DFT results

## Pt7 Sc1 in Fm3̄m, #225, neutral V(Pt) (next to 10 Pt and 2 Sc), 32-site supercell
TM results
DOS within ~0.4 eV of E_F: 0.938 states/eV per atom

## In3AlN4 in Pm, neutral Al vacancy (site 1 of 2), 32-atom cell
r2SCAN+D3(BJ) results
net spin magnetic moment per cell: 3 μ_B
largest single-site spin moment (m_max): 0.696 μ_B

## Nb3 S4 in P6₃/m, #176, C(S) (6-fold site), 1 out of 16
r2SCAN meta-GGA results
unit-cell parameter a: 9.555 Å
cell parameter along the c axis: 3.377 Å
mean distance between the dopant and its 6 nearest neighbours: 2.353 Å
atomic volume change ΔΩ/Ω_0: -2.104 %

## Co1 O4 V1 in C2/m, #12
PET-OMat-S (machine-learned potential) results
min. optical phonon freq. at Γ (imag. as negative): 142.3 1/cm

## Co4 Pd3 in P3m1, #156, Ir(Co) (site 2 of 8), with 12.5% iridium
DFT-LDA results
DOS within ~0.4 eV of E_F: 1.219 states/eV per atom
spin polarization near the Fermi level: -52.04 %
net spin magnetic moment per cell: 14.85 μ_B
largest single-site spin moment (m_max): 1.934 μ_B

## Rh4Ni3Ag in P-4m2
DFT (PBEsol) results
V/N: 12.8 Å^3/atom

## Ag4 Sr1 in Fmmm, #69
GAM results
DOS within ~0.4 eV of E_F: 0.359 states/eV per atom

## Ba1 Ge1 Ni1(100) surface in P4/nmm, #129, d_slab = 10.3 Å
r2SCAN meta-GGA results
WF: 2.65 eV

## Au14 In1 Zn1 in P4/mmm, #123, neutral Bᵢ, pure-element reservoirs, 32-atom supercell
DFT (PBEsol) results
formation energy E_f: 1.72 eV

## Ge1 Pt1 Sn1 Ti6 in P6̄, #174
DFT-LDA results
remark: doubtful: it includes the strain energy of another functional's geometry
mixing energy relative to Ti₆Ge₂Pt and Ti₆Sn₂Pt in the P6̄2m structure: -5.596 meV atom⁻¹

## In3 Sn1 in P4/mmm, #123, Ge(Sn), 1 out of 8
DFT (PBEsol) results
DOS within ~0.4 eV of E_F: 0.477 states/eV per atom

## Al16 Ni7 Ti6 in Fm3̄m, #225, Fe(Ni) (site 1 of 2), 1 out of 7
r2SCAN+rVV10 results
DOS within ~0.4 eV of E_F: 0.456 states/eV per atom

## Ag2 Cl3 Na1 in I4/mmm, #139
MS1 results
remark: doubtful: it includes the strain energy of another functional's geometry
formation energy per atom: -0.91 eV per atom

## Ga2 N1 Ti6 in P4/mmm, #123, Hg(Ga), 1 out of 8
HSE06 hybrid DFT results
substitution energy: 0.50 eV

## Cr1 F6 Li2 in P4₂/mnm, #136
HSE06 hybrid DFT results
theoretical HOMO-LUMO gap: 3.030 eV
largest single-site spin moment (m_max): 1.947 μ_B

## Ba2 Cd2 Cu2 S5(100) surface in C2/m, #12, d_slab = 6.6 Å
MACE-MPA-0 (machine-learned potential) results
γ_surf: 0.46 J/m2

## Al8 Fe1 Mn7 in Fd3̄m, #227, far configuration
r2SCAN meta-GGA results
DOS within ~0.4 eV of E_F: 0.555 states/eV per atom
spin polarization near the Fermi level: -41.78 %
net spin magnetic moment per cell: 49.39 μ_B
largest single-site spin moment (m_max): 3.338 μ_B

## Na4 Se4 Sn1(001) surface in P4̄2₁c, #114, d_slab = 14.5 Å
r2SCAN meta-GGA results
ionization potential: 5.90 eV

## C2 Ge1 Si1 in Ama2, #40
PET-OMAD-S (machine-learned potential) results
remark: doubtful: it relaxed to a cell whose proportions differ from the given one's by over 8%
formation energy per atom: 0.80 eV per atom

## arsenic triselenide in P3̄m1, #164, 2D sheet, 2-layer stack
HSE06+D3 results
theoretical energy gap: 1.06 eV
measured: bulk As2Se3 (amorphous): optical gap = 1.8 eV (approximate)

## AgHg2TlS4 in I-42m, Cd substituting for Hg, 1 in 8
MS0 results
remark: doubtful: it includes the strain energy of another functional's geometry
substitution energy: -1.00 eV

## Al2 Au4 Sr3(010) surface in C2/m, #12, d_slab = 9.1 Å
PET-OMAD-S (machine-learned potential) results
γ_surf: 0.82 J/m2

## Au1 Ca4 Pd2 in R3̄m, #166
OFR2 results
DOS within ~0.4 eV of E_F: 0.506 states/eV per atom

## Ir3Ni in P4/mmm, (110) surface, 3.8 Å film
r2SCAN+rVV10 results
γ_surf: 3.44 J/m2

## Cd1 Cs1 Cu1 S2 in Cmme, #67
PET-OMAD-S (machine-learned potential) results
bulk elastic modulus: 21 GPa

## Al1 Ga3 P2 Sb2 in C2, #5, neutral V(Sb), 32-site supercell
HSE06 hybrid DFT results
theoretical widest gap in the density of states around E_F: 0.297 eV
theoretical HOMO-LUMO gap: 0.000 eV

## As3 Ti5 in P6₃/mcm, #193, neutral V(As), 32-site supercell
r2SCAN meta-GGA results
average outward relaxation of the first-neighbor shell around the defect: -0.072 Å
maximum host-atom displacement: 0.282 Å

## F1 O3 Se1 Y1(010) surface in P2₁/m, #11, d_slab = 10.5 Å
DFT (PBEsol) results
theoretical smallest direct gap: 3.738 eV

## Au5 Ba2 Pt5 in Pmmm, #47
HSE06 hybrid DFT results
DOS within ~0.4 eV of E_F: 0.314 states/eV per atom

## Al2 Pt1 Sr1 in R3̄m, #166
PET-OMat-S (machine-learned potential) results
V/N: 23.3 Å^3/atom

## fluorite-type CoSi2 in Fm-3m
rev-vdW-DF2 results
DOS within ~0.4 eV of E_F: 0.378 states/eV per atom

## Ag2 K2 Se4 Ti1 in C222, #21, Ca(K), 1 out of 8
PBEsol0 results
theoretical widest gap in the density of states around E_F: 1.301 eV
theoretical HOMO-LUMO gap: 1.034 eV
net spin magnetic moment per cell: 1 μ_B
largest single-site spin moment (m_max): 0.412 μ_B